{"formula": "FeSn4", "sg": "P4/mcc", "case": "(101) surface, 4.2 Å film", "xc": "r2SCAN", "density of electronic states g(E) within roughly 0.2 eV on either side of the Fermi level [states/eV per atom]": 0.493, "spin polarisation in the vicinity of the Fermi level [%]": -12.21, "maximum local spin moment [μB]": 2.363}
{"formula": "Rh4CrTi5", "sg": "P4/mmm", "xc": "MACE-MPA-0 (machine-learned potential)", "ΔHf [eV atom⁻¹]": -0.65}
{"formula": "KVS2O8", "sg": "R-3", "case": "neutral S interstitial, 36-atom cell", "xc": "r2SCANh", "computed energy gap between occupied and unoccupied states [eV]": 1.280, "total spin moment per cell [μB]": 6, "maximum local spin moment [μB]": 1.664}
{"formula": "vanadium(III) oxyfluoride", "sg": "Pnma", "xc": "HSE06", "computed E_gap [eV]": 3.06}
{"formula": "hafnium digermanide(0001) surface", "sg": "P6_222", "case": "16.3 Å slab", "xc": "HSEsol", "remark": "doubtful: it includes the strain energy of another functional's geometry", "surface formation energy [J/m²]": 1.91}
{"formula": "AlTlI4", "sg": "P2_1/c", "case": "neutral antisite aluminum on the thallium sublattice, 24-atom simulation cell, with respect to the elemental phases", "xc": "LDA", "remark": "doubtful: it includes the strain energy of another functional's geometry", "formation energy E_f [eV]": 1.51}
{"formula": "Cu4AuLa", "sg": "F-43m", "case": "neutral antisite copper on the gold sublattice, periodic cell with 24 atoms", "xc": "PBEsol", "density of electronic states g(E) within roughly 0.4 eV on either side of the Fermi level [states/eV per atom]": 0.459}
{"formula": "FrSnTe3", "sg": "P-1", "case": "(001) surface, 7.1 Å film", "xc": "HSE06", "computed smallest direct gap [eV]": 0.899}